Formula & System & Method & Remark & Electron-impact ionisation rate coefficient for Maxwellian electrons at kT = 2 eV [m³/s] & Electron-impact ionisation rate coefficient for Maxwellian electrons at kT = 3 eV [m³/s] & Electron-impact ionisation rate coefficient for Maxwellian electrons at kT = 5 eV [m³/s] & Electron-impact ionisation rate coefficient for Maxwellian electrons at kT = 10 eV [m³/s] \\
\hline
gaseous TeCl(NEtMe) & name: chloro(ethylmethylamido)tellurium & binary-encounter-Bethe (BEB) theory on Hartree-Fock orbitals with an ωB97M-V threshold & not checked against measurements & 7.5e-16 & 4.9e-15 & 2.8e-14 & 1.3e-13 \\
gaseous PH2(iPr) & name: isopropylphosphine & binary-encounter-Bethe (BEB) theory on Hartree-Fock orbitals with an ωB97M-V threshold & not checked against measurements & 3.3e-16 & 2.6e-15 & 1.7e-14 & 8.7e-14 \\
gaseous SnF4(NCMe) & name: (acetonitrile)tetrafluorotin & binary-encounter-Bethe (BEB) theory on Hartree-Fock orbitals with an ωB97M-V threshold & not checked against measurements; its ionization threshold is unsure & 3.5e-17 & 5.6e-16 & 6.4e-15 & 5.1e-14 \\
gaseous GeCl2(NH2) & name: amidodichlorogermanium & binary-encounter-Bethe (BEB) theory on Hartree-Fock orbitals with an ωB97M-V threshold & not checked against measurements & 2.8e-16 & 2.3e-15 & 1.5e-14 & 8.1e-14 \\
gaseous MoMe(CO)2 & name: dicarbonyl(methyl)molybdenum & binary-encounter-Bethe (BEB) theory on Hartree-Fock orbitals with an ωB97M-V threshold & not checked against measurements; Hartree-Fock's electronic state may differ from DFT's & 8.7e-16 & 4.9e-15 & 2.4e-14 & 1.1e-13 \\
gaseous c-C5F10 & name: decafluorocyclopentane & binary-encounter-Bethe (BEB) theory on Hartree-Fock orbitals with an ωB97M-V threshold & not checked against measurements; its ionization threshold is unsure & 2.9e-17 & 4.2e-16 & 5e-15 & 4.8e-14 \\
gaseous SbH2(NHMe) & name: dihydrido(methylamido)antimony & binary-encounter-Bethe (BEB) theory on Hartree-Fock orbitals with an ωB97M-V threshold & not checked against measurements & 5.1e-16 & 3.4e-15 & 1.9e-14 & 8.5e-14 \\
gaseous ZrF2(OH) & name: difluoro(hydroxo)zirconium & binary-encounter-Bethe (BEB) theory on Hartree-Fock orbitals with an ωB97M-V threshold & not checked against measurements; Hartree-Fock's electronic state may differ from DFT's & 3.4e-16 & 1.8e-15 & 9e-15 & 4.4e-14 \\
gaseous SiCl3(NMe2) & name: trichloro(dimethylamino)silane & binary-encounter-Bethe (BEB) theory on Hartree-Fock orbitals with an ωB97M-V threshold & not checked against measurements & 3.1e-16 & 2.8e-15 & 2.1e-14 & 1.2e-13 \\
gaseous Ge(allyl)Cl3 & name: (allyl)trichlorogermane & binary-encounter-Bethe (BEB) theory on Hartree-Fock orbitals with an ωB97M-V threshold & not checked against measurements & 3e-16 & 2.9e-15 & 2.1e-14 & 1.2e-13 \\
gaseous CI2 & name: diiodomethylene & binary-encounter-Bethe (BEB) theory on Hartree-Fock orbitals with an ωB97M-V threshold & not checked against measurements & 6.7e-16 & 4.6e-15 & 2.5e-14 & 1.1e-13 \\
gaseous SiCl2(NCMe) & name: (acetonitrile)dichlorosilicon & binary-encounter-Bethe (BEB) theory on Hartree-Fock orbitals with an ωB97M-V threshold & not checked against measurements & 6.9e-16 & 4.5e-15 & 2.5e-14 & 1.2e-13 \\
gaseous SnH3(NH2) & name: amidotrihydridotin & binary-encounter-Bethe (BEB) theory on Hartree-Fock orbitals with an ωB97M-V threshold & not checked against measurements & 2.3e-16 & 1.8e-15 & 1.2e-14 & 5.9e-14 \\
gaseous TiCpBr2 & name: dibromo(cyclopentadienyl)titanium & binary-encounter-Bethe (BEB) theory on Hartree-Fock orbitals with an ωB97M-V threshold & not checked against measurements; Hartree-Fock's electronic state may differ from DFT's & 9.3e-16 & 6.3e-15 & 3.6e-14 & 1.7e-13 \\
gaseous In(tBu)3 & name: tris(tert-butyl)indium & binary-encounter-Bethe (BEB) theory on Hartree-Fock orbitals with an ωB97M-V threshold & not checked against measurements & 1.4e-15 & 8.7e-15 & 5e-14 & 2.5e-13 \\
gaseous ZrCl3(acac) & name: (acetylacetonato)trichlorozirconium & binary-encounter-Bethe (BEB) theory on Hartree-Fock orbitals with an ωB97M-V threshold & not checked against measurements; Hartree-Fock's electronic state may differ from DFT's & 3.9e-16 & 3.8e-15 & 2.8e-14 & 1.6e-13 \\
gaseous In(OH2) & name: aquaindium & binary-encounter-Bethe (BEB) theory on Hartree-Fock orbitals with an ωB97M-V threshold & not checked against measurements & 3.9e-15 & 1.2e-14 & 3.6e-14 & 9.8e-14 \\
gaseous ZrCl4(AsH3) & name: (arsine)tetrachlorozirconium & binary-encounter-Bethe (BEB) theory on Hartree-Fock orbitals with an ωB97M-V threshold & not checked against measurements; Hartree-Fock's electronic state may differ from DFT's & 3e-16 & 3.2e-15 & 2.4e-14 & 1.4e-13 \\
gaseous MoF5 & name: molybdenum pentafluoride & binary-encounter-Bethe (BEB) theory on Hartree-Fock orbitals with an ωB97M-V threshold & not checked against measurements; Hartree-Fock's electronic state may differ from DFT's & 2.4e-17 & 2.7e-16 & 3e-15 & 2.7e-14 \\
gaseous Mo(CO)(PMe3) & name: carbonyl(trimethylphosphine)molybdenum & binary-encounter-Bethe (BEB) theory on Hartree-Fock orbitals with an ωB97M-V threshold & not checked against measurements; Hartree-Fock's electronic state may differ from DFT's & 2.1e-15 & 9.8e-15 & 4.3e-14 & 1.8e-13 \\
gaseous SiH3(NSi2H6) & name: trisilylamine (TSA) & binary-encounter-Bethe (BEB) theory on Hartree-Fock orbitals with an ωB97M-V threshold & not checked against measurements & 2.6e-16 & 2.4e-15 & 1.8e-14 & 9.7e-14 \\
gaseous MoCl2I & name: dichloroiodomolybdenum & binary-encounter-Bethe (BEB) theory on Hartree-Fock orbitals with an ωB97M-V threshold & not checked against measurements; Hartree-Fock's electronic state may differ from DFT's & 4.2e-16 & 3.5e-15 & 2.3e-14 & 1.1e-13 \\
gaseous GaMe(OSiH3) & name: methyl(siloxo)gallium & binary-encounter-Bethe (BEB) theory on Hartree-Fock orbitals with an ωB97M-V threshold & not checked against measurements & 3.8e-16 & 2.6e-15 & 1.5e-14 & 7.8e-14 \\
gaseous IO & name: iodine monoxide & binary-encounter-Bethe (BEB) theory on Hartree-Fock orbitals with an ωB97M-V threshold & not checked against measurements & 2.1e-16 & 1.6e-15 & 9.7e-15 & 4.6e-14 \\
gaseous InH2(NMe3) & name: dihydrido(trimethylamine)indium & binary-encounter-Bethe (BEB) theory on Hartree-Fock orbitals with an ωB97M-V threshold & not checked against measurements & 1.3e-15 & 6.2e-15 & 2.8e-14 & 1.2e-13 \\